First-principles data

| Crystal | Symmetry | Functional | D(E) averaged from about 0.4 eV below to about 0.4 eV above EF [states/eV per atom] |
|---|---|---|---|
| Co6MoSi6 | P6/mmm | DFT (r2SCAN) | 0.552 |